Si-terminated hexagonal MoSi₂(10-11) with one Mo atom 4.6 Å below the surface replaced by F (F displaced from the lattice site after relaxation) was studied in BEEF-vdW on rescaled rev-vdW-DF2 geometries (remark: the same calculation in rev-vdW-DF2 missed its lab check on pure metals), where its substitution energy (F taken from gaseous HF minus ½ H2, Mo returned to solid Mo) equals 3.94 eV. a stepped Rh(211) slab with one Br-for-Rh substitution in its topmost atomic plane (Br displaced from the lattice site after relaxation) was studied in RPBE on rescaled rev-vdW-DF2 geometries (remark: the same calculation in rev-vdW-DF2 missed its lab check on pure metals), where its substitution energy (Br taken from gaseous HBr minus ½ H2, Rh returned to solid Rh) equals -1.09 eV and its segregation energy (from the like site 4.5 Å deep, negative if this site is favored) equals -4.83 eV. Cu_Co in CoAl(110) (Al/Co-terminated, site depth 2.1 Å) was studied in r2SCAN+rVV10 on rescaled rev-vdW-DF2 geometries (remark: the same calculation in rev-vdW-DF2 missed its lab check on pure metals; the slab may have a lower magnetic state), where its substitution energy (Cu taken from solid Cu, Co returned to ferromagnetic solid Co) equals 0.52 eV and its segregation energy (from the like site 4.1 Å deep, negative if this site is favored) equals -0.45 eV. Sn_Si in IrSi(011) (Si termination, depth 4.5 Å) (crystal axes b, a, c in order of increasing length) was studied in r2SCAN+rVV10 on rescaled rev-vdW-DF2 geometries (remark: the same calculation in rev-vdW-DF2 missed its lab check on pure metals; a whole plane shifted sideways, so it may depend on the slab's size), where its substitution energy (Sn taken from solid α-Sn, Si returned to solid Si) equals 1.61 eV. Si-terminated MnP-type RhSi(011) with one Si atom replaced by Sn at a depth of 2.6 Å (crystal axes b, a, c in order of increasing length) was studied in r2SCAN+rVV10 on rescaled rev-vdW-DF2 geometries (remark: the same calculation in rev-vdW-DF2 missed its lab check on pure metals), where its substitution energy (Sn taken from solid α-Sn, Si returned to solid Si) equals 1.35 eV and its segregation energy (from the like site 4.2 Å deep, negative if this site is favored) equals -0.30 eV. a substitutional Zr impurity at a lattice site 4.2 Å beneath the (0001) surface of Ru was studied in rev-vdW-DF2 (remark: this method missed its lab check on pure metals), where its substitution energy (Zr taken from solid Zr, Ru returned to solid Ru) equals -0.24 eV. Within rev-vdW-DF2, Sb-substituted Cu(100) (one host atom replaced in the top layer) (remark: this method missed its lab check on pure metals) is found to have a substitution energy (Sb taken from gaseous SbH3 minus 3/2 H2, Cu returned to solid Cu) of -2.48 eV and a segregation energy (from the like site 5.4 Å deep, negative if this site is favored) of -1.61 eV. Within rev-vdW-DF2, Ge substituting for one Al atom at a depth of 4.7 Å in Al-terminated θ-CuAl₂(001) (remark: this method missed its lab check on pure metals; not fully relaxed; run without spin, though it may be magnetic) is found to have a substitution energy (Ge taken from solid Ge, Al returned to solid Al) of 0.47 eV. Within BEEF-vdW on rescaled rev-vdW-DF2 geometries, Ru in place of one Ti atom in the top plane of the Si/Ti-terminated C54-TiSi2(131) surface (a < b < c setting) (remark: the same calculation in rev-vdW-DF2 missed its lab check on pure metals) is found to have a substitution energy (Ru taken from solid Ru, Ti returned to solid Ti) of -0.52 eV and a segregation energy (from the like site 4.6 Å deep, negative if this site is favored) of -0.75 eV. Within RPBE on rescaled rev-vdW-DF2 geometries, a substitutional Si impurity at a lattice site 4.6 Å beneath the (110) surface of Ta (remark: the same calculation in rev-vdW-DF2 missed its lab check on pure metals) is found to have a substitution energy (Si taken from solid Si, Ta returned to solid Ta) of -0.48 eV. F_Al in Al₃Ti(110) (Al termination, depth 4.0 Å) was studied in rev-vdW-DF2 (remark: this method missed its lab check on pure metals), where its substitution energy (F taken from gaseous HF minus ½ H2, Al returned to solid Al) equals 1.55 eV. substitutional Ti at the Ni site 5.0 Å below the Ni/Si-terminated NiSi(010) surface (crystal axes b, a, c in order of increasing length) was studied in RPBE on rescaled rev-vdW-DF2 geometries (remark: the same calculation in rev-vdW-DF2 missed its lab check on pure metals), where its substitution energy (Ti taken from solid Ti, Ni returned to ferromagnetic solid Ni) equals 1.31 eV. a stepped Mo(321) slab with one F-for-Mo substitution in its topmost atomic plane (F displaced from the lattice site after relaxation) was studied in RPBE on rescaled rev-vdW-DF2 geometries (remark: the same calculation in rev-vdW-DF2 missed its lab check on pure metals; metastable, as the impurity lies lower away from the site), where its substitution energy (F taken from gaseous HF minus ½ H2, Mo returned to solid Mo) equals -1.05 eV and its segregation energy (from the like site 4.0 Å deep, negative if this site is favored) equals -5.10 eV. B in place of one Ru atom 0.2 Å below the Ru/Si-terminated CsCl-type RuSi(110) surface (B relaxes off the site) was studied in RPBE on rescaled rev-vdW-DF2 geometries (remark: the same calculation in rev-vdW-DF2 missed its lab check on pure metals), where its substitution energy (B taken from gaseous BH3 minus 3/2 H2, Ru returned to solid Ru) equals 1.46 eV and its segregation energy (from the like site 4.2 Å deep, negative if this site is favored) equals -1.44 eV. Within RPBE on rescaled rev-vdW-DF2 geometries, a substitutional Ge impurity at a lattice site 4.6 Å beneath the (111) surface of Pt (remark: the same calculation in rev-vdW-DF2 missed its lab check on pure metals) is found to have a substitution energy (Ge taken from solid Ge, Pt returned to solid Pt) of -0.84 eV. W in place of one N atom 4.8 Å below the N-terminated ε-TaN(10-11) surface (W relaxes off the site) was studied in RPBE on rescaled rev-vdW-DF2 geometries (remark: the same calculation in rev-vdW-DF2 missed its lab check on pure metals; metastable, as a structure with a displaced host atom lies over 1 eV lower), where its substitution energy (W taken from solid W, N returned to gaseous NH3 minus 3/2 H2) equals 9.07 eV. Within rev-vdW-DF2, a ferromagnetic Co(0001) slab with one As-for-Co substitution 4.0 Å below the surface (remark: this method missed its lab check on pure metals) is found to have a substitution energy (As taken from gaseous AsH3 minus 3/2 H2, Co returned to ferromagnetic solid Co) of -0.79 eV. Nb_Sc in Al₃Sc(111) (Al/Sc-terminated, site depth 2.6 Å) was studied in RPBE on rescaled rev-vdW-DF2 geometries (remark: the same calculation in rev-vdW-DF2 missed its lab check on pure metals), where its substitution energy (Nb taken from solid Nb, Sc returned to solid Sc) equals 0.28 eV and its segregation energy (from the like site 4.9 Å deep, negative if this site is favored) equals -0.19 eV. Within BEEF-vdW on rescaled rev-vdW-DF2 geometries, a substitutional C impurity at a lattice site 4.4 Å beneath the (111) surface of Ir (C displaced from the lattice site after relaxation) (remark: the same calculation in rev-vdW-DF2 missed its lab check on pure metals) is found to have a substitution energy (C taken from gaseous CH4 minus 2 H2, Ir returned to solid Ir) of 4.52 eV. a single P-for-Ni substitution (site depth 4.4 Å) in Ni-terminated δ-Ni₂Si(100) (crystal axes b, a, c in order of increasing length) was studied in rev-vdW-DF2 (remark: this method missed its lab check on pure metals; the clean slab may be magnetic), where its substitution energy (P taken from gaseous PH3 minus 3/2 H2, Ni returned to ferromagnetic solid Ni) equals 1.89 eV. one nitrogen atom incorporated on the zirconium sublattice of ZrSi₂ at 4.3 Å below the silicon-terminated (021) face (axes c < a < b, N relaxes off the site) was studied in rev-vdW-DF2 (remark: this method missed its lab check on pure metals), where its substitution energy (N taken from gaseous NH3 minus 3/2 H2, Zr returned to solid Zr) equals 3.98 eV and its segregation energy (from the like site 4.6 Å deep, negative if this site is favored) equals -0.44 eV. Within BEEF-vdW on rescaled rev-vdW-DF2 geometries, B_Ti in Ti₅Si₃(0001) (Si/Ti-terminated, site depth 5.1 Å) (B displaced from the lattice site after relaxation) (remark: the same calculation in rev-vdW-DF2 missed its lab check on pure metals) is found to have a substitution energy (B taken from gaseous BH3 minus 3/2 H2, Ti returned to solid Ti) of 2.32 eV. Ga_Si in NiSi₂(111) (Si termination, depth 3.0 Å) was studied in RPBE on rescaled rev-vdW-DF2 geometries (remark: the same calculation in rev-vdW-DF2 missed its lab check on pure metals), where its substitution energy (Ga taken from gaseous GaH3 minus 3/2 H2, Si returned to solid Si) equals -1.35 eV and its segregation energy (from the like site 4.6 Å deep, negative if this site is favored) equals -0.01 eV. Within rev-vdW-DF2, one ruthenium atom incorporated on the platinum sublattice of PtSi at 1.0 Å below the silicon-terminated (011) face (crystal axes b, a, c in order of increasing length) (remark: this method missed its lab check on pure metals) is found to have a substitution energy (Ru taken from solid Ru, Pt returned to solid Pt) of 0.30 eV and a segregation energy (from the like site 4.0 Å deep, negative if this site is favored) of 0.45 eV. a ferromagnetic Ni(100) slab with one O-for-Ni substitution 5.2 Å below the surface (O displaced from the lattice site after relaxation) was studied in BEEF-vdW on rescaled rev-vdW-DF2 geometries (remark: the same calculation in rev-vdW-DF2 missed its lab check on pure metals), where its substitution energy (O taken from gaseous H2O minus H2, Ni returned to ferromagnetic solid Ni) equals 3.03 eV. Within PBEsol on r2SCAN geometries, aluminum in place of an tantalum atom in amorphous Cu₅₀Ta₅₀ (avg. over sites) (remark: not checked against measurements; a learned potential made the glass; only 2 sites gave a value) is found to have a substitution energy (against bulk Al and bulk Ta) of -0.40 eV. rhodium in place of an tantalum atom in amorphous Ta₂N (avg. over sites) was studied in DFT-r2SCAN (remark: not checked against measurements; a learned potential made the glass), where its substitution energy (against bulk Rh and bulk Ta) equals 0.83 eV. a substitutional Ni impurity at a lattice site 2.4 Å beneath the (111) surface of Al was studied in rev-vdW-DF2 (remark: this method missed its lab check on pure metals), where its substitution energy (Ni taken from ferromagnetic solid Ni, Al returned to solid Al) equals -0.64 eV and its segregation energy (from the like site 4.7 Å deep, negative if this site is favored) equals 0.07 eV. Within BEEF-vdW on rescaled rev-vdW-DF2 geometries, P in place of one Si atom in the top plane of the Si-terminated NbSi2(10-12) surface (remark: the same calculation in rev-vdW-DF2 missed its lab check on pure metals) is found to have a substitution energy (P taken from gaseous PH3 minus 3/2 H2, Si returned to solid Si) of -1.09 eV and a segregation energy (from the like site 4.1 Å deep, negative if this site is favored) of -0.76 eV. Within DFT-r2SCAN, W on Ta's site in amorphous Ta50Si20N30 (mean over sites) (remark: not checked against measurements; a learned potential made the glass) is found to have a substitution energy (against bulk W and bulk Ta) of 1.13 eV. Within RPBE on rescaled rev-vdW-DF2 geometries, substitutional S at the Al site 2.2 Å below the Al/Ir-terminated IrAl(110) surface (remark: the same calculation in rev-vdW-DF2 missed its lab check on pure metals) is found to have a substitution energy (S taken from gaseous H2S minus H2, Al returned to solid Al) of 3.89 eV and a segregation energy (from the like site 4.4 Å deep, negative if this site is favored) of -0.76 eV. Within RPBE on rescaled rev-vdW-DF2 geometries, substitutional As at the Al site 2.1 Å below the Al/Ru-terminated RuAl(110) surface (remark: the same calculation in rev-vdW-DF2 missed its lab check on pure metals) is found to have a substitution energy (As taken from gaseous AsH3 minus 3/2 H2, Al returned to solid Al) of 0.35 eV and a segregation energy (from the like site 4.2 Å deep, negative if this site is favored) of 0.05 eV.